Simulation summary

With r2SCAN+rVV10, we obtain for the reaction C2H5O* → C2H4 + OH* at a full inhibitor layer of ethanol (bound by EtOH + OH* → C2H5O* + H2O; 3.4 per nm²) on amorphous SiO2 surface bearing 4.1 OH groups per nm² (1.45 nm² of surface per supercell) (remark: one patch of a glass that a learned potential made; the slab has a lower form) a H-O distance at the transition state (a bond that the reaction forms) of 1.48 Å, a O-C distance at the transition state (a bond that the reaction breaks) of 2.17 Å, a C-H distance at the transition state (a bond that the reaction breaks) of 1.24 Å and a lower bound on the transition state's imaginary frequency of 1247 cm-1.